Simulation summary

A Mg(In) center in GaInO3 II was studied in DFT-HSE06, where its zero phonon line (electron capture at charge 0) equals 2.51 eV, its relaxation energy (electron capture at charge 0) equals 1.09 eV, its mean phonon energy (electron capture at charge 0) equals 55 meV, its lower bound on the Huang Rhys factor (electron capture at charge 0) equals 19.7, its classical barrier to nonradiative capture (electron capture at charge 0) equals 0.46 eV and its emission peak if radiative (electron capture at charge 0) equals 1.42 eV. Within DFT-r2SCAN, the (001) facet of orthorhombic Ce3B2N4 (Immm) (Ce termination above 2 N) is found to have a surface energy of 1.50 J/m². Within DFT-r2SCAN, a randomly substituted solid solution of Nb0.25Mo0.75Pt (Pmma) is found to have a mean nearest neighbour distances (Nb–Nb) of 2.87 Å, a mean nearest neighbour distances (Nb–Mo) of 2.79 Å, a mean nearest neighbour distances (Nb–Pt) of 2.81 Å, a mean nearest neighbour distances (Mo–Mo) of 2.75 Å and a mean nearest neighbour distances (Mo–Pt) of 2.80 Å. A random alloy of Ba2Sn0.222Zr0.778O4 (I4/mmm) was studied in DFT-HSE06, where its theoretical band gap with spin-orbit coupling equals 4.95 eV, its theoretical least direct gap equals 5.18 eV and its theoretical gap bowing equals -1.39 eV. A F(O) center in tetragonal Sn3O4 (P42/mbc) (8g (0.33, 0.83, 0.25)) was studied in DFT-HSE06, where its transition level above valence band (+1/-1) equals 1.72 eV and its transition level below conduction band (+1/-1) equals 0.64 eV. Within r2SCAN+U, the (211) facet of cubic Al4Mn3YO12 (Im-3) (O termination above YAl (out of YMnAl2), O, O and O, from the bulk band edges) is found to have an electron affinity of 3.48 eV. Sr migration by the vacancy mechanism in Sr2SnO4 (Cmce) (charge: 2, path: the easiest) was studied in HSE06 on a learned potential's paths, where its migration barrier equals 1.07 eV. A randomly substituted solid solution of Ir0.75Rh0.25O2 (P42/mnm) was studied in DFT-r2SCAN, where its mean nearest neighbour distances (Ir–O) equals 1.97 Å and its mean nearest neighbour distances (Rh–O) equals 1.99 Å. A neutral V(Sn) center in orthorhombic Sn2Al2Sr3 (Immm) (Sn-rich limit) was studied in DFT-r2SCAN, where its unrelaxed formation energy equals 3.07 eV. Within DFT-r2SCAN, the (10-11) facet of trigonal TaRuSrO6 (P312) (O termination above O and Ru, from the bulk band edges) is found to have an electron affinity of 5.18 eV. Within r2SCAN with HSE06 band edges, a P(Si) center in monoclinic MgCu2SiSeS3 (Cm) is found to have a transition level above valence band (+1/0) of 1.56 eV, a transition level below conduction band (+1/0) of 1.12 eV, a transition level above valence band (0/-1) of 1.69 eV, a transition level below conduction band (0/-1) of 1.00 eV, a transition level above valence band (-1/-2) of 2.42 eV and a transition level below conduction band (-1/-2) of 0.26 eV. Within r2SCAN+rVV10, tetragonal Hg4MgTe5 (I-4m2) is found to have a volume of 34.5 Å³ per atom. Within r2SCAN with HSE06 band edges, a P(Si) center in baghdadite (ZrCa3Si2O9) (4e site at (0.4, 0.14, 0.81), most favorable growth conditions for the defect) (remark: further charges may be stable) is found to have a formation energy with Fermi level in mid gap of -0.16 eV. Within DFT-HSE06, F(O)-H(i) in wurtzite BeO (P63mc) (remark: some electrons of F_O–H_i(-4) may be the host's own; F_O–H_i(-4) may not be converged; shallow levels aren't counted) is found to have a lowest stable charge of -4 e. K on Ba's site in Ba4Zr3O10 (I4/mmm) (site 4e at 0 0 0.3) was studied in DD-RSH-CAM, where its transition level above valence band (+1/0) equals 1.40 eV, its transition level below conduction band (+1/0) equals 4.50 eV, its transition level above valence band (0/-1) equals 1.61 eV and its transition level below conduction band (0/-1) equals 4.29 eV. Cu on Zn's site in Cu2ZnGeTe4 (I-4) (in the growth that favours it most) was studied in r2SCAN+rVV10 with HSE06 band edges, where its formation energy with Fermi level at valence band top (charge 0) equals 0.27 eV and its formation energy with Fermi level at valence band top (charge -1) equals 0.29 eV.